DFT results

r²SCAN+rVV10 run on Ac5BiS4 (space group I4/m) finished: volume = 30.6 Å³ per atom